Simulation summary

| crystal | symmetry | method | remark | conduction-band effective mass [mₑ] |
|---|---|---|---|---|
| MnCd3Se4 | P-42m | HISS | - | 0.16 |
| C3 Ge1 Zr2 | P3m1 | r²SCAN | doubtful | 0.59 |
| ordered AlP0.4As0.2Sb0.4 | R3m | r²SCAN | - | 0.35 |
| AuPSe4 | P-1 | rVV10 | - | 0.52 |
| C6 Pb1 Si5 | P-4m2 | r2SCAN+D3(BJ) | - | 0.33 |
| Pb4 Se5 Sr1 | Immm | GAM | doubtful | 0.33 |
| Cl1 Li2 Rb1 Se1 | I4mm | LAK | - | 0.45 |
| ordered Cd0.2Zn0.8S0.6Se0.4 | R3m | vdW-DF2 | - | 0.09 |
| CdHg2S2Se | Cmc21 | r2SCAN+D3(BJ) | doubtful: the gap is so narrow that the bands may be inverted | 0.04 |
| Ca1 Cd1 K2 Sb2 | P-4m2 | r²SCAN | - | 0.14 |
| WTeCl4 | P-1 | rVV10 | doubtful | 2.18 |
| PGaO2S | P4mm | r2SCAN+D3(BJ) | - | 0.23 |
| In1 O2 S1 Y1 | P4mm | LMBJ | - | 0.35 |
| Bi1 Br2 Cd1 Cl4 In1 | C2 | r2SCAN+SOC | - | 1.17 |
| K2CaI2Br2 | Cm | PBEsol | doubtful | 0.33 |
| Cd2SrWO6 | C2/m | HSE06 | - | 0.63 |